Computed values

When Cd5P2I4 (Cm, #8) is calculated with r2SCAN meta-GGA, the ion-clamped dielectric constant (r²SCAN) is 5.62.